DFT results

When an O atom (bonded to 4 In; 2.38 Å from the defect) at an O vacancy holding one H (charge +1; as H on metal; the missing O was bonded to 4 In; nearest metals In at 2.1 Å, In at 2.2 Å, In at 2.2 Å, In at 2.4 Å and Zn at 3.5 Å) in In-Zn-O in the amorphous phase (In:Zn at. ratio 1:1) is calculated with DFT (r2SCAN) (remark: such values missed their lab check; a learned potential made the glass; the sign means little, as η is near 1), the C_Q (e²qQ/h) of ¹⁷O is 2.05 MHz and the electric-field-gradient (EFG) asymmetry η is 0.94.
We ran r2SCAN + Boltzmann transport with a constant mean free path on tetragonal barium copper antimonide BaCu2Sb2 in P4/nmm, #129 (r2SCAN structure) (remark: not checked against measurements) and found that its orbital magnetoresistance with the field perpendicular to the current (three-axis average, field × mean free path = 100 T nm) is 3.3 %, its orbital magnetoresistance with the field perpendicular to the current (three-axis average, field × mean free path = 1000 T nm) is 87 %, its longitudinal Lorentz-force magnetoresistance Δρ/ρ_0 (three-axis mean, B × mean free path = 100 T nm) is 0.68 % and its longitudinal Lorentz-force magnetoresistance Δρ/ρ_0 (three-axis mean, B × mean free path = 1000 T nm) is 9.6 %.
We ran r2SCAN-D4/SMD//B3LYP-D4 on Si–N bond scission in aqueous Si(CH2SiH3)(OH)2-NHSiH3, a molecular model of SiCN, by H2O with the aid of H3PO4 (3 further explicit waters, etchant at 1 mol/L, associative path) (remark: this method missed its lab check) and found that its ΔG_RC relative to isolated reactants (T = 25 °C) is 17.2 kJ/mol, its relative Gibbs energy of TS1 (Si-O formation, 25 °C, separated reactants taken as zero) is 38.7 kJ/mol, its Gibbs free energy of the first intermediate (adduct) relative to the separated reactants at 25 °C is 25.4 kJ/mol, its Gibbs free energy of the second intermediate (adduct) relative to the separated reactants at 25 °C is 16.4 kJ/mol, its Gibbs free energy of TS3 (Si-N bond cleavage) relative to the separated reactants at 25 °C is 20.4 kJ/mol and its ΔG(separated reactants → product complex) at 25 °C is -41.5 kJ/mol.
We ran rev-vdW-DF2 on adsorbed CH2CH2OH on Pt(111) (remark: this method missed its lab check) and found that its formation energy referenced to gas-phase CH4, H2O and H2 is 1.33 eV.